Simulation summary

Task: estimate the PBE+D3(BJ) result for Zr2CS2 in I4/mmm, no. 139.
Answer: lowest zone-centre optic mode frequency (negative when imaginary) 70.94 cm⁻¹

Q: What does PBEsol give for Fe3Nb in Fm-3m, no. 225 (on the lattice of NbW3)?
A: The lowest zone-centre optic mode frequency (negative when imaginary) is 119.6 cm⁻¹.

Task: estimate the PET-OMat-S (machine-learned potential) result for SnCu2Au in P-6m2, no. 187.
Answer: lowest zone-centre optic mode frequency (negative when imaginary) 83.78 cm⁻¹

Task: estimate the PBEsol+U result for a sheet of MnI2.
Answer: lowest zone-centre optic mode frequency (negative when imaginary) 65.92 cm⁻¹

Task: estimate the PET-OMat-S+D3(BJ) (machine-learned potential) result for MoWS3Te in P3m1, no. 156 (-3% biaxial strain in the (0001) plane).
Answer: lowest zone-centre optic mode frequency (negative when imaginary) 28.77 cm⁻¹

Task: estimate the PET-OMat-S (machine-learned potential) result for MoW2Si6 in C222, no. 21 (-2.4% biaxial strain in the (010) plane).
Answer: lowest zone-centre optic mode frequency (negative when imaginary) 145.3 cm⁻¹

Task: estimate the PBE result for L12 ZrIr3 in Pm-3m (+0.5% biaxial strain in the (001) plane) (remark: doubtful: differences from other cells or methods may come from unequal k-meshes, smearings or other settings).
Answer: lowest zone-centre optic mode frequency (negative when imaginary) 131.8 cm⁻¹

Q: What does PET-MAD-S 1.6 (machine-learned potential) give for AgNaSe in P4/nmm, no. 129?
A: The lowest zone-centre optic mode frequency (negative when imaginary) is 61.47 cm⁻¹.

Q: What does MACE-MPA-0 (machine-learned potential) give for ScAl2GaO6 in R3?
A: The lowest zone-centre optic mode frequency (negative when imaginary) is 183.8 cm⁻¹.

Task: estimate the rev-vdW-DF2 result for PbBaPI in Pmm2, no. 25.
Answer: lowest zone-centre optic mode frequency (negative when imaginary) -34.35 cm⁻¹

Task: estimate the r2SCAN result for InGaAs2 in P3m1.
Answer: lowest zone-centre optic mode frequency (negative when imaginary) 50.37 cm⁻¹

Task: estimate the PET-MAD-S 1.6 (machine-learned potential) result for a two-dimensional crystal of BiSnSbSe4.
Answer: lowest zone-centre optic mode frequency (negative when imaginary) 29.25 cm⁻¹